Computed values

| Formula | System | Functional | Remark | Net s spin on the atom (in its PAW sphere) [electrons] | Net p spin on the atom (in its PAW sphere) [electrons] |
|---|---|---|---|---|---|
| a-InGaZnO4 | O atom (neighbours Ga at 1.86 Å (which has 4 O), Zn at 1.91 Å (4 O), Zn at 1.97 Å (4 O); 2.43 Å from the defect) at interstitial H (charge 0; as H on metal; nearest metals Zn at 1.8 Å, Zn at 2.7 Å, Ga at 3.0 Å, Ga at 3.3 Å and Ga at 3.3 Å) | HSE06 on r²SCAN geometries | a learned potential made the glass; this form is never the stable one in HSE06 | 0.007 | 0.090 |